| Formula | System | Theory | Remark | Result |
|---|---|---|---|---|
| bare rutile TiO2(110) | reaction H2S → SH* + H* (dissociative adsorption), 1.15 nm² cell | HSE06-D3(BJ)//r²SCAN+rVV10 | r2SCAN+rVV10 missed its lab check on barriers; sensitive to the slab's thickness | activation energy with respect to the adsorbed reactant 0.14 eV; energy of the transition state above the separated reactants -0.75 eV; backward reaction barrier 0.39 eV |
| otherwise clean silicon (001)-(2×1) surface | reaction GeH3* → GeH2* + H* (decomposition of an adsorbed fragment; the group's H moves to a surface Si atom that is three or more bonds from its site) at the two atoms of one dimer (Si-GeH3 and Ge-H), 2.36 nm² simulation cell | HSE06-D3(BJ)//r²SCAN+rVV10 | r2SCAN+rVV10 missed its lab check on barriers; a bare dimer is flat rather than buckled in some state; a lower path may exist; a spin crossing wasn't calculated; a structure isn't fully relaxed; may be too high, as neighbouring dimers tilt alike at a saddle | activation energy 0.89 eV; backward reaction barrier 0.44 eV |
| F-passivated Si(111) | reaction H(g) + F* → HF(g) (abstraction by a radical) at a surface Si atom, 1.15 nm² simulation cell | HSE06-D3(BJ)//r²SCAN+rVV10 with a ωB97M-V cluster correction | r2SCAN+rVV10 missed its lab check on barriers | activation energy with respect to the adsorbed reactant 1.10 eV; energy of the transition state above the separated reactants 1.12 eV; activation energy of the reverse reaction starting from the adsorbed products 1.58 eV; max(E_j − E_i) over all states i and later states j of the reaction path, including the desorbed state 1.12 eV |
| a-Si2N2O (1.7 NH2 nm⁻², 3.4 OH nm⁻², 3.4 NH nm⁻²) | etch step (*NH)2(*O)Si(OH) + HF(g) + NH3(g) → (*NH)(*O)SiF(OH) + *NH2 + NH3(g) (HF breaking the Si-N back bond, with NH3 as the proton's relay), fourfold-coordinated Si, initially 1.62/1.66 Å from its O neighbors and 1.70/1.73 Å from its N neighbors, 1.73 Å bond dissociates, 1.18 nm² simulation cell | RPBE//r²SCAN+rVV10 | r2SCAN+rVV10 missed its lab check on barriers; a higher saddle may lie on the way; a proton is already shared or passed in the adsorbed state; its edge-sharing tetrahedra may be unusually reactive; one patch of a glass that a learned potential made; one site of one small amorphous model; the surface is metastable, as it has a lower form | reaction barrier measured from the adsorbed initial state 1.42 eV |
| TiN(100) clean surface | reaction Zr(NEtMe)4 → Zr(NEtMe)3* + NEtMe* (dissociative adsorption), 1.16 nm² simulation cell | rev-vdW-DF2//r²SCAN+rVV10 | r2SCAN+rVV10 missed its lab check on barriers; a higher saddle may lie on the way; crowded by its periodic images; the saddle covers only a later part of the step | activation energy with respect to the adsorbed reactant 1.04 eV; energy of the transition state above the separated reactants -1.45 eV; overall kinetic barrier (largest cumulative energy climb between any state and a later one) 1.04 eV |
| clean InP(110) | reaction Ga(CH3)3(g) → Ga(CH3)2* + CH3* (dissociative adsorption; Ga(CH3)2 goes to the P atom and CH3 to the In atom) at two top atoms that face each other across a trough (bare In and bare P), 1.47 nm² cell | r²SCAN+rVV10 | this method missed its lab check on barriers | ΔE‡ relative to the adsorbed reactants 0.08 eV; ΔE_TS (vs. separated reactants) -1.16 eV; ΔE‡_rev 0.02 eV; overall kinetic barrier (largest E_later − E_earlier over all pairs of states) 0.08 eV |
| OH-terminated α-cristobalite SiO2(101), 4.9 single SiOH/nm² | reaction O-GaCl2* + H → O-GaCl* + HCl (ligand's removal by a hydrogen atom; following O-H* + GaCl3 → O-GaCl2* + HCl; the grafted Ga is bonded to one O and one OH of the surface), 1.63 nm² simulation cell | rev-vdW-DF2//r²SCAN+rVV10 | not checked against measurements | activation energy with respect to the adsorbed reactant 0.16 eV; energy of the transition state above the separated reactants 0.07 eV; activation energy of the reverse reaction starting from the adsorbed products 0.76 eV; max(E_j − E_i) over all states i and later states j of the reaction path, including the desorbed state 0.37 eV |
| otherwise clean GaN(10-10) | reaction N2H4(g) + H* → N2H3* + H2(g) (exchange with a surface group; the molecule's H atom bonds to the surface group's H atom, and the rest of the molecule stays on the surface) at a surface Ga atom, 1.32 nm² cell | RPBE//r²SCAN+rVV10 | not checked against measurements | activation energy with respect to the adsorbed reactant 1.81 eV; energy of the transition state above the separated reactants 0.58 eV; activation energy of the reverse reaction starting from the adsorbed products 0.52 eV |
| five-coordinate site of ScF3(100) | ligand transfer F* + GeCl4 → Cl* + GeFCl3, which hands Cl to a top Sc atom (originally bonded to 5 F), in-plane supercell area: 1.62 nm2 | r²SCAN+rVV10 | this method missed its lab check on barriers | reaction barrier with respect to the adsorbed reactant 0.55 eV; ΔE_TS (relative to the separated reactants) -0.30 eV; E_a,rev (from the adsorbed products) 0.22 eV; largest cumulative energy rise from any state to a later one on the reaction and desorption pathway 0.96 eV |
| clean InAs(110) surface | etch step (*AsF)(*F)2InF → the surface without it + InF3(g) (InF3 leaving; once the site has reacted with 3 F2), in-plane supercell area: 1.57 nm2 | HSE06-D3(BJ)//r²SCAN+rVV10 | not checked against measurements; it's only for a move to another site; the saddle covers only part of the step; the saddle may be that of another motion | activation energy 0.39 eV; E_a,rev (from the adsorbed products) 0.39 eV; largest cumulative energy rise from any state to a later one on the reaction and desorption pathway 2.09 eV |
| pristine GaSb(110) | etch step *SbH + HBr(g) → Br (on 1 Ga) + *SbH-H (HBr splitting its H-Br bond; once the site has reacted with 1 HBr), lateral cell size: 1.58 nm² | RPBE//r²SCAN+rVV10 | not checked against measurements; a barrierless path may exist | reaction barrier measured from the adsorbed initial state 0.58 eV; ΔE_TS vs. isolated reactants 0.40 eV; ΔE‡_rev 0.53 eV |
| F-terminated wurtzite ZnO(10-10) with 11.9 F/nm² | ligand transfer F* + ZrCl4 → Cl* + ZrFCl3, which hands Cl to a top Zn atom (originally bonded to 4 F and 1 O), in-plane supercell area: 1.34 nm2 | ωB97M-V//r²SCAN+rVV10 | r2SCAN+rVV10 missed its lab check on barriers; a higher saddle may lie on the way; other bonds change too; the surface is metastable, as it has a lower form | reaction barrier with respect to the adsorbed reactant 0.39 eV |
| H/Ge(110) at a coverage of one H on every top-layer Ge atom | etch step (*Ge)(*GeH)2Ge(OH) + H2O(g) → (*Ge)(*GeH)Ge(OH)2 + *GeH2 (H2O breaking the Ge-Ge chain bond), lateral cell size: 1.36 nm² | HSE06-D3(BJ)//r²SCAN+rVV10 with a ωB97M-V cluster correction | r2SCAN+rVV10 missed its lab check on barriers | reaction barrier measured from the adsorbed initial state 2.25 eV; ΔE_TS vs. isolated reactants 1.90 eV; ΔE‡_rev 1.06 eV |
| α-Al2O3(0001) hydroxylated to 15.3 bridging OH/nm² | reaction O-H* + O-W(NtBu)2(NMe2)* → (O)2W(NtBu)2* + HNMe2 (later ligand exchange; following O-H* + W(NtBu)2(NMe2)2 → O-W(NtBu)2(NMe2)* + HNMe2; the grafted W is bonded to one O and two OH of the surface), computational cell spanning 1.37 nm^2 | rev-vdW-DF2//r²SCAN+rVV10 | r2SCAN+rVV10 missed its lab check on barriers | activation energy 0.05 eV; E_a,rev (from adsorbed products) 0.14 eV |
| otherwise hydrogen-terminated diamond (111) | reaction BH2* → BH* + H* (decomposition of an adsorbed fragment; the group's H moves to a surface C atom that is two bonds from its site) at two neighbouring top atoms (C-BH2 and bare C), computational cell spanning 0.88 nm^2 | RPBE//r²SCAN+rVV10 | r2SCAN+rVV10 missed its lab check on barriers | activation energy 0.88 eV; ΔE‡_rev 0.70 eV |
| zinc-blende ZnS(110) with one H2S per top-layer Zn, one third dissociated into SH and H | etch step *Zn + *SH + HF(g) + HF(g) → *Zn-F + HF(g) + H2S(g) (HF turning SH into H2S, with a second HF as the proton's relay), in-plane supercell area: 1.22 nm2 | RPBE//r²SCAN+rVV10 | not checked against measurements; a lower path may exist; the reference surface relaxed to a lower form; the saddle covers only part of the step | reaction barrier with respect to the adsorbed reactant 0.90 eV; ΔE_TS (relative to the separated reactants) 0.46 eV |
| otherwise clean AlAs(110) | reaction Al(CH3)2* → AlCH3* + CH3* (decomposition of an adsorbed fragment; the group's CH3 moves to a surface Al atom that is bonded to its site, and its Al atom bonds to a surface As atom that is two bonds from its site) at two bonded surface atoms (Al-CH3 and As-Al(CH3)2), 1.36 nm² cell | rev-vdW-DF2//r²SCAN+rVV10 | r2SCAN+rVV10 missed its lab check on barriers; the surface rearranged as it relaxed | activation energy (largest minimum-to-saddle rise) 0.38 eV; backward reaction barrier 0.35 eV |
| otherwise adsorbate-free AlN(10-10) | reaction SiH2Cl2(g) + NH2* → NH(SiH2Cl)* + HCl(g) (exchange with a surface group; the two bonds swap partners) at a surface Al atom, next to one H-capped N atom, supercell area 1.23 nm² | RPBE//r²SCAN+rVV10 | not checked against measurements; no saddle was found; the reference surface relaxed to a lower form; the surface rearranged as it relaxed | ΔE‡ relative to the adsorbed reactants 2.47 eV |
| hydroxylated bixbyite In2O3(111), with 3.4 bridging OH per nm² | reaction O-H* + InCl3 → O-InCl2* + HCl (first ligand exchange), 1.78 nm² cell | RPBE//r²SCAN+rVV10 | r2SCAN+rVV10 missed its lab check on barriers; a barrierless path may exist; a higher saddle may lie on the way; the saddle may be that of another motion | activation energy with respect to the adsorbed reactant 1.41 eV; energy of the transition state above the separated reactants 0.44 eV; max(E_j − E_i) over all states i and later states j of the reaction path, including the desorbed state 1.47 eV |
| β-Si3N4(0001) with 6.0 NH2 and 6.0 NH per nm² | etch step (*N)SnF3 + HF(g) + H2O(g) → *NH + H2O(g) + SnF4(g) (HF breaking the last Sn-N back bond, with H2O as the proton's relay; once the site has reacted with 2 HF; Sn in place of the reacting Si atom; the site also has a dative bond to *NH; the site also has a dative bond to *NH2), 1.50 nm² cell | rev-vdW-DF2//r²SCAN+rVV10 | r2SCAN+rVV10 missed its lab check on barriers; a higher saddle may lie on the way; a proton is already shared or passed in the adsorbed state; the saddle covers only part of the step | reaction barrier measured from the adsorbed initial state 1.54 eV |
| amorphous-state AlOF | ligand transfer F* + SiBr4 → Br* + SiFBr3, which hands Br to a top Al atom (originally bonded to 4 F and 2 O), in-plane supercell area: 1.39 nm2 | r²SCAN+rVV10 | this method missed its lab check on barriers; a lower path may exist; one site of one small amorphous model; the barrier may be largely the molecule's release from another site; the starting site has a lower form | reaction barrier with respect to the adsorbed reactant 1.34 eV; ΔE_TS (relative to the separated reactants) 0.68 eV; E_a,rev (from the adsorbed products) 0.74 eV |
| α-PdCl2 (110) | ligand transfer Cl* + Zn(C2H5)2 → C2H5* + ZnCl(C2H5), which hands C2H5 to a top Pd atom (originally bonded to 4 Cl), in-plane supercell area: 1.55 nm2 | HSE06-D3(BJ)//r²SCAN+rVV10 | r2SCAN+rVV10 missed its lab check on barriers | reaction barrier with respect to the adsorbed reactant 0.83 eV; ΔE_TS (relative to the separated reactants) 0.09 eV; E_a,rev (from the adsorbed products) 1.09 eV; largest cumulative energy rise from any state to a later one on the reaction and desorption pathway 0.83 eV |
| five-coordinate site of α-AlF3(01-12) | ligand transfer F* + AlCl(CH3)2 → CH3* + AlFCl(CH3), which hands CH3 to a top Al atom (originally bonded to 5 F), in-plane supercell area: 1.92 nm2 | RPBE//r²SCAN+rVV10 | r2SCAN+rVV10 missed its lab check on barriers; a higher saddle may lie on the way; a lower path may exist; the saddle may be that of another motion | reaction barrier with respect to the adsorbed reactant 1.10 eV; ΔE_TS (relative to the separated reactants) 0.11 eV; E_a,rev (from the adsorbed products) 0.36 eV |
| otherwise clean Si(001)-2×1, with one C atom in the nearest like top site that isn't bonded to the site | reaction PH2* → PH* + H* (decomposition of an adsorbed fragment; the group's H moves to a surface Si atom that is two bonds from its site) at the two atoms of one dimer (Si-PH2 and Si-H), 2.36 nm² cell | r²SCAN+rVV10 | this method missed its lab check on barriers; a bare dimer is flat rather than buckled in some state | activation energy 0.90 eV; backward reaction barrier 0.72 eV |
| otherwise adsorbate-free GaP(110) | reaction H* + H* → H2(g) (recombinative desorption) at two bonded surface atoms (Ga-H and P-H), computational cell spanning 1.25 nm^2 | RPBE//r²SCAN+rVV10 | r2SCAN+rVV10 missed its lab check on barriers; a higher saddle may lie on the way | activation energy 1.62 eV |
| hydroxylated monoclinic HfO2 (-111) with terminal OH, bridging OH and H2O densities of 2.3, 2.3 and 2.3 nm⁻² respectively | reaction O-H* + GaMe3 → O-GaMe2* + CH4 (first ligand exchange), 1.31 nm² simulation cell | RPBE//r²SCAN+rVV10 | r2SCAN+rVV10 missed its lab check on barriers; other bonds change too | activation energy with respect to the adsorbed reactant 0.45 eV; max(E_j − E_i) over all states i and later states j of the reaction path, including the desorbed state 0.76 eV |
| HfSiO4 with an amorphous structure | reaction Si-O + NH3 → Si-NH2 + H-O of one molecule with one Si-O bond, site-averaged over 3 representative bonds | rev-vdW-DF2 on r²SCAN+rVV10 geometries | barely checked against measurements; a learned potential made the glass; probably about 0.2 eV too low, to judge by coupled cluster on molecules; the search is unsure in glasses with a metal; at some sites the attacked bond doesn't fully break; the search may have missed a lower form; includes the molecule's move from another atom, where it may react more easily; at some sites a higher saddle may lie on the way | activation energy relative to the molecule's lowest-energy state next to the bond 2.32 eV |
| amorphous InGaZnO4 with 6.9 OH per nm² | reaction O-Hf(C5H5)(NMe2)2* + H2O → O-Hf(C5H5)(NMe2)(OH)* + HNMe2 (co-reactant's ligand exchange; following O-H* + HfCp(NMe2)3 → O-Hf(C5H5)(NMe2)2* + HNMe2; the grafted Hf is bonded to two O of the surface), 1.16 nm² cell | HSE06-D3(BJ)//r²SCAN+rVV10 | r2SCAN+rVV10 missed its lab check on barriers; a higher saddle may lie on the way; a lower path may exist; one patch of a glass that a learned potential made; the saddle may be that of another motion | activation energy with respect to the adsorbed reactant 0.77 eV; energy of the transition state above the separated reactants -0.15 eV; activation energy of the reverse reaction starting from the adsorbed products 1.07 eV |
| hydroxylated β-Ga2O3(010), with 5.8 terminal OH and 5.8 bridging OH per nm² | reaction O-H* + O-GaCl2* → (O)2GaCl* + HCl (later ligand exchange; following O-H* + GaCl3 → O-GaCl2* + HCl; the grafted Ga is bonded to one O and two OH of the surface), 1.37 nm² cell | rev-vdW-DF2//r²SCAN+rVV10 | r2SCAN+rVV10 missed its lab check on barriers; a lower path may exist; the saddle may be that of another motion | activation energy 1.30 eV; activation energy of the reverse reaction starting from the adsorbed products 0.10 eV; max(E_j − E_i) over all states i and later states j of the reaction path, including the desorbed state 1.54 eV |